Computed values

- SiO₂ (amorphous, dried, strained and exposed Si, free OH: 1.4/nm²), Si atom (in C4H13N2Si; bonded to H and 2 N, and to O of the surface) of reacted SiH(NMe2)3 (split into C4H13N2Si (on O) and C2H6N (on Si)), 0.69 nm⁻² coverage: r2SCAN on r2SCAN+rVV10 geometries (remark: one small patch, and a learned potential made the glass; the surface is metastable, as it has a lower form; other products may be lower) Si Bader charge (ground state) 3.02 e, Bader charge of Si with the core hole (hole charge included) 2.83 e, adsorbate's uptake of Bader electrons in response to core ionisation (overstates the charge transfer) 0.22